The (Nᵢ–Bi_Si) defect complex in Si (total magnetic moment 1 μB for q = +1 and 0 μB for q = 0) was studied in DD-r2SCAN (remark: such barriers missed their lab check, and real ones can be far lower), where its Marcus capture barrier (hole capture at charge 0) equals 0.00 eV. interstitial O near the interface of Al2SiO5 on GaN(0001) (4.6 Å into the amorphous Al2SiO5 from interface 2, the N face, (000-1), of GaN against Al2SiO5, bonded to 2 Al + 1 O at charge 0, bonded to 2 Al at charge -2) was studied in hybrid DFT (HSE06) (remark: one site in one model; the defect moves or rebonds away from this site; its depth differs with its charge), where its net spin moment (charge state -2) equals 0.00 μB, its length of the O atom's shortest bond, to Al (charge state -2) equals 1.733 Å and its intrinsic atomic orbital (IAO) charge of the O atom (charge state -2) equals -0.93 e. Within DFT (r2SCAN), tantalum silicide (TaSi₂) (P6₂22, #180) (C40, tension ∥ [10-10], all other σ_ij = 0) is found to have a transverse strain (perpendicular to the load and to [-12-10], at 15% tensile strain) of -2.2 % and a transverse strain (perpendicular to the load and to [-12-10], at 17.5% tensile strain) of -2.8 %. Within r2SCAN+rVV10//rev-vdW-DF2, the bond-breaking step CH₃CH(CH₃)OH* → CH₃CH(CH₃)O* + hydrogen adatom on molybdenum (110) with a preadsorbed C₆H₆ density of 1.7 nm⁻² (surface cell area 1.75 nm²) (remark: the same calculation in rev-vdW-DF2 missed its lab check on clean surfaces' barriers; the clean surface's cell may differ in width) is found to have an energy of the transition state less that on the clean surface, both relative to the gas of 0.10 eV. Within r2SCAN+rVV10, the Al(111)/w-Al₀.₆₇Sc₀.₃₃N(0001)/Al(111) capacitor in short circuit (8 cation planes thick, ordered alloy with zigzag chains of the rarer cation, fcc Al strained to fit the film, abrupt single-domain model, polarized from bottom to top, with one N vacancy in the layer of cation plane 3 from the bottom, one per 55 Å², neutral cell, planes counted from the interface that the polarization points away from) (remark: not checked against measurements; an electrode reconstructed) is found to have an out-of-plane polar cation-anion offset in cation plane 1 of 0.42 Å, an out-of-plane polar cation-anion offset in cation plane 2 of 0.42 Å, an out-of-plane polar cation-anion offset in cation plane 3 of 0.49 Å, an out-of-plane polar cation-anion offset in cation plane 4 of 0.53 Å, an out-of-plane polar cation-anion offset in cation plane 5 of 0.53 Å and an out-of-plane polar cation-anion offset in cation plane 6 of 0.52 Å. Within RPBE//rev-vdW-DF2, the reaction Al(CH3CH(CH2)CH3)2(Me-amd)* → Al(CH3CH(CH2)CH3)2* + Me-amd* on Al-terminated NiAl(100) (Me-amd: N,N'-dimethylacetamidinate) is found to have an activation barrier from the adsorbed reactant of 0.24 eV and an energy of the transition state relative to the gas-phase reactant of -0.45 eV. Within ωB97X-D3(BJ), an intermediate of the gas-phase ligand exchange RhCl₃ + Al(N(CH₃)₂)3 → Rh(N(CH₃)₂)Cl₂ + Al(N(CH₃)₂)2Cl (spin singlet, original and newly formed bonds coexisting) is found to have a Rh-Cl distance (bond that the reaction breaks) of 2.50 Å, a Rh-Cl Mayer bond order (bond that the reaction breaks) of 0.53, a Al-N distance (bond that the reaction breaks) of 1.92 Å, a Al-N Mayer bond order (bond that the reaction breaks) of 0.62, a Rh-N distance (bond that the reaction forms) of 2.01 Å and a Rh-N Mayer bond order (bond that the reaction forms) of 0.81. Within DFT (r2SCAN), C trapped at a vacancy of Ru in Ru2Al3 (I4/mmm) (C next to 4 Ru and 1 Al, one Al atom moved from its own site to a site of Ru, including the vacancy's formation, C taken from diamond, removed Ru referred to the pure element) (remark: not checked against measurements) is found to have a solution energy (without zero-point energy) of 3.83 eV. A Ga atom (bonded to 6 O; 3.77 Å from the defect) at interstitial H (charge +1; as a hydroxyl; nearest metals Ga at 2.5 Å, Ga at 2.6 Å, Ga at 2.6 Å, Ga at 3.1 Å and Ga at 3.2 Å) in amorphous mixed oxide of indium, gallium and zinc in the atomic proportions 1:4:1 was studied in LAK on r2SCAN geometries (remark: such values missed their lab check; a learned potential made the glass), where its quadrupole coupling C_Q of ⁷¹Ga equals 21.1 MHz. Within rev-vdW-DF2//r2SCAN+rVV10, the removal of one surface atom as GeBr2(g) on Ge(111):H, one H on each top Ge atom, after substituting Br for 4.8 H per nm² (1.25 nm² surface cell) (remark: not checked against measurements; an upper bound) is found to have a removal energy (at the easiest site found, with any ligands taken from the surface) of 3.05 eV. the pre-reaction complex of the gas-phase protolysis W(NH₂)Cl₄ + NH₃ → W(NH₂)₂Cl₃ + HCl (spin doublet) was studied in PW6B95-D3(BJ)//ωB97X-D3(BJ) (remark: not checked against measurements; strong spin-orbit coupling is left out), where its enthalpy at 298 K relative to the separated reactants equals -99.2 kJ/mol. Within HISS, a Si vacancy neighboring a vanadium-for-Si substitution in 4H-SiC (hk configuration on Si sites, total magnetic moment 2 μ_B for q = -1 and 1 μ_B for q = -2) (remark: the spin is unsure; a lower electronic state was found; such values missed their lab check) is found to have a vertical emission energy if radiative (electron capture at charge -1) of 0.54 eV, a vertical photoionization energy (electron release from charge -2) of 1.46 eV, a vertical emission energy if radiative (hole capture at charge -2) of 2.23 eV and a vertical photoionization energy (hole release from charge -1) of 3.14 eV. Within PBEsol on r2SCAN geometries, vacancy-mediated Be diffusion in Os-Al compound OsAl (Pm-3m, #221) (replacing aluminum, with an aluminum-site vacancy as its partner) (remark: the same calculation in r2SCAN missed its lab check; an upper bound) is found to have an activation energy of diffusion at a fixed vacancy concentration of 3.61 eV. Within optB88-vdW//rev-vdW-DF2, HN(CH₃)₂ on Al/Ru-terminated RuAl(110) (remark: the same calculation in rev-vdW-DF2 missed its lab check) is found to have an adsorption energy (negative if bound) of -1.30 eV and a formation energy (against CH4(g), NH3(g) and H2(g)) of 0.58 eV. Within rev-vdW-DF2, an ordered monolayer of the carboxylic acid C12H25NO2 (R-COOH → RCOO* + ½ H2, R = 11-aminoundecyl) on clean TiN(100) (remark: this kind of calculation missed its lab check) is found to have a packing density with the lowest energy per molecule (out of 3.2, 3.74 and 4.48) of 4.48 molecules/nm². Within RPBE//rev-vdW-DF2, SiH2I2 adsorbed on Si-terminated Mo3Si(110) precovered with 8.9 Cl per nm² (1.35 nm² cell) (remark: the same calculation in rev-vdW-DF2 missed its lab check on clean surfaces; it may split as it lands) is found to have an adsorption energy (negative if bound) of 0.20 eV. A surface Ta atom (bonded to H and 10 Ta; level with the adsorbate-free surface's top heavy atom; one of 2 alike) beside reacted GaEt3 (split into C2H5Ga (on Ta), C2H5 (on Ta), C2H4 (on Ta) and H (on Ta)) on bare (110)-oriented tantalum surface (adsorbed at a surface density of 0.81 × 10¹⁴ per cm²) was studied in r2SCAN on r2SCAN+rVV10 geometries (remark: other products may be lower), where its Bader charge of Ta (ground state) equals 0.07 e, its Bader charge of Ta (with the core hole, counting its charge) equals -0.63 e and its range of the initial-state Ta 4f7/2 shifts over the like atoms (highest less lowest) equals 0.15 eV. Within RPBE//rev-vdW-DF2, Sc(MeCp)3 adsorbed on Al/Sc-terminated Al3Sc(111) precovered with 6.9 H per nm² (surface cell area 2.03 nm²) (remark: the same calculation in rev-vdW-DF2 missed its lab check on clean surfaces; the surface itself rearranges; the search may have missed a lower arrangement of the layer) is found to have an adsorption energy (negative if bound) of 0.14 eV and a change in adsorption energy from the clean surface (positive if weaker) of 0.28 eV. Within DFT (r2SCAN), the (In_Ga–Ge_Ga) defect complex in gallium nitride (GaN) (in the q = +1 charge state) (remark: such values missed their lab check) is found to have an initial-state N 1s binding-energy shift from the perfect crystal (one atom 1.2 Å from the defect's centre) of 0.82 eV, an initial-state N 1s binding-energy shift from the perfect crystal (mean over 2 atoms 2.5 Å from the defect's centre) of 0.97 eV, an initial-state N 1s binding-energy shift from the perfect crystal (mean over 2 atoms 2.6 Å from the defect's centre) of 0.24 eV, an initial-state N 1s binding-energy shift from the perfect crystal (one atom 3.3 Å from the defect's centre) of 0.91 eV, an initial-state N 1s binding-energy shift from the perfect crystal (one atom 3.5 Å from the defect's centre) of 0.21 eV and an initial-state N 1s binding-energy shift from the perfect crystal (one atom 3.6 Å from the defect's centre) of 0.45 eV. the reaction Co(Me-amd)2(g) + 2 SiH4(g) → CoSi2(s) + C2H4(g) + C2H2(g) + 4 HCN(g) + 8 H2(g) (Me-amd: N,N'-dimethylacetamidinate) was studied in r2SCAN+rVV10//rev-vdW-DF2 (remark: this method missed its lab check, putting depositions too far uphill), where its electronic reaction energy equals 8.40 eV, its reaction free energy with each gas at 1 bar (200 °C) equals 0.09 eV, its reaction free energy with each gas at 1 bar (300 °C) equals -1.34 eV and its reaction free energy with each gas at 1 bar (400 °C) equals -2.79 eV. bulk GaSb (F-43m) in which Se substitutes for 6.25% of the Sb (N_Se = 1.1×10²¹ cm⁻³) (periodic doping, neutral charge state, lattice vectors held at pristine r2SCAN+rVV10 values, SOC off) was studied in HSE06 on r2SCAN geometries (remark: not checked against measurements; the sampled k-points may miss some valleys), where its Fermi level above the conduction band edge (undoped host with as many electrons in jellium) equals 0.612 eV. An O atom (bonded to 2 In and 2 Zn; 3.10 Å from the defect) at interstitial H (charge -1; as H on metal; nearest metals Zn at 1.6 Å, In at 2.0 Å, Zn at 2.4 Å, Zn at 2.6 Å and Zn at 3.2 Å) in amorphous mixed oxide of indium, gallium and zinc in the atomic proportions 5:1:6 was studied in HSE06 on r2SCAN geometries (remark: such values missed their lab check; a learned potential made the glass; usually not the lowest form at this charge; includes a lasting rearrangement of the glass), where its quadrupole coupling C_Q of ¹⁷O equals 2.18 MHz. Within CCSD(T)//ωB97X-D3(BJ), the dipolar dissociation (DD) channel e⁻ + Co(CO)₂(NO)(NH₃) → [NO]⁻ + [Co(CO)₂(NH₃)]⁺ + e⁻ (gas phase) (remark: not checked against measurements; some of this molecule's thresholds have a large triples correction) is found to have a thermochemical threshold energy at 0 K of 8.19 eV. Within ωB97X-D3(BJ), the gas-phase ligand exchange Sc(Me-amd)Cp2 + AlCl3 → Sc(Me-amd)CpCl + AlCpCl2 (Me-amd: N,N'-dimethylacetamidinate) is found to have a Sc-Cl distance (new bond in the first product) of 2.34 Å, a Sc-Cl Mayer bond order (new bond in the first product) of 0.99, a Hirshfeld charge on the Sc in the first product of 0.47 e, a Al-C distance (new bond in the second product) of 2.19 Å, a Al-C Mayer bond order (new bond in the second product) of 2.18 and a Hirshfeld charge on the Al in the second product of 0.46 e.